Crystal & Case & Theory & Remark & Result \\
\hline
atomic N adsorbed on hydroxylated monoclinic HfO2(-111), with 2.3 terminal OH, 2.3 bridging OH and 2.3 H2O per nm² & at an adsorbate coverage of 0.76 per square nanometre & HSE06-D3//r2SCAN+rVV10 & not checked against measurements; at best metastable, as a reacted form is lower in r2SCAN+rVV10; a bond of the surface opens & adsorption energy (negative if bound) -1.58 eV; adsorption energy (against half a free N2 molecule) 3.33 eV \\
MoO$_{2}$F$_{2}$* on Mo(110) & - & r2SCAN+rVV10//rev-vdW-DF2 & the same calculation in rev-vdW-DF2 missed its lab check & adsorption energy (negative if bound) -4.54 eV; formation energy (against Mo(s), HF(g), H2O(g) and H2(g)) -4.78 eV \\
SiMe3(NHSiMe3) adsorbed on bare β-Mo2N(001) & molecularly adsorbed at 0.69 per nm² & vdW-DF2 & the same calculation in r2SCAN+rVV10 missed its lab check; the surface is metastable, as it has a lower form; at best metastable, as a reacted form is lower in r2SCAN+rVV10 & adsorption energy (negative if bound) -0.65 eV \\
Ta(NtBu)(NEt2)3 adsorbed on bare W(110) & molecularly adsorbed at 0.67 per nm² & r2SCAN+rVV10 & this method missed its lab check & adsorption energy (negative if bound) -3.19 eV \\
HfBr4 adsorbed on Si(100)-(2×1), with one OH and one H on each dimer, and every OH on the same side of the row & coverage 0.85 per nm², intact & rev-vdW-DF2//r2SCAN+rVV10 & not checked against measurements & adsorption energy (negative if bound) -1.02 eV \\
MeCHO adsorbed on 4H-SiC(0001), with one OH on each top Si atom & molecularly adsorbed at 1.02 per nm² & RPBE-D3//r2SCAN+rVV10 & not checked against measurements; an idealized termination & adsorption energy (negative if bound) -0.26 eV \\
adsorbed BCl$_{3}$ on rutile SnO$_{2}$(110) after fluorination to 4.7 terminal plus 4.7 bridging F per nm² & molecularly adsorbed at 0.78 per nm² & rev-vdW-DF2//r2SCAN+rVV10 & not checked against measurements; depends on the slab's thickness; at best metastable, as a reacted form is lower in r2SCAN+rVV10 & adsorption energy (negative if bound) -0.31 eV \\
SiHMe3 adsorbed on a free monolayer of MoS2, with one top S in 16 missing & molecularly adsorbed at 0.72 per nm² & rev-vdW-DF2//r2SCAN+rVV10 & not checked against measurements & adsorption energy (negative if bound) -0.40 eV \\